Task: estimate the r2SCAN+rVV10 result for CdBi₆ (No. 148).
Answer: D_calc 10.06 g/cm3, signed distance to the hull of all other phases (positive above) 71 meV per atom, cohesion energy 2.30 eV atom⁻¹ and D(EF) 0.49 per eV per atom